{"compound": "gas-phase reaction Ta(N(CH3)2)5 + OH → Ta(CH3NCH2)(N(CH3)2)4 + H2O", "method": "ωB97X-D3(BJ)", "Ta Hirshfeld charge (first product) [e]": 0.73, "d(O–H) of the new bond in the second product [Å]": 0.96, "BO_Mayer(O–H) of the new bond in product 2": 1.00, "Hirshfeld charge on O in the second product [e]": -0.33}